## gas-phase oxidative addition Ru(C2H5)Cp(CO) + H2 → RuH2(C2H5)Cp(CO)
r²SCAN-D4//ωB97X-D3(BJ) results
remark: the same calculation in ωB97M-V missed its lab check on transition metals' reaction enthalpies; a species has a lower, rearranged form
ΔH_r(T = 298 K): -34.0 kJ mol⁻¹

## the gas-phase reaction AlH2(hfac) → AlH2 + hfac, hfac: hexafluoroacetylacetonate
r²SCAN+rVV10//PBE0-D3(BJ) results
remark: not checked against measurements
ΔH_r(T = 298 K): 567.8 kJ mol⁻¹